DFT results

Task: estimate the PBEsol+SOC result for a (110)-oriented surface of Pt3Ni in No. 47 (t_film = 4.4 Å).
Answer: electron work function 5.6 eV

Task: estimate the GFN1-xTB (tight binding) result for P(Ge) (site 4 of 5) in ordered Ge2.5Si1.5C3 in No. 8 (1-in-15 replacement).
Answer: electronic DOS in a window of about ±0.4 eV centered on the Fermi energy 0.140 states/eV per atom